Calculated properties

| Compound | Space group | Case | Theory | Average DOS within approximately ±0.4 eV of the Fermi level [states/eV per atom] |
|---|---|---|---|---|
| La2Cu2O5 | Pbam, orthorhombic | point defect Zr_La, 1 in 8 | r2SCAN+SOC | 0.257 |